Simulation summary

Q: What does DFT-PBEsol give for Co4Sc5Sn in P4/mmm (remark: without LO-TO splitting)?
A: The top zone-centre optical mode is 312 1/cm.